First-principles data

At the r²SCAN with HSE06 band edges level, Rh on SiGe(001) shows an n-type SBH of 0.743 eV and a p-type SBH of 0.291 eV.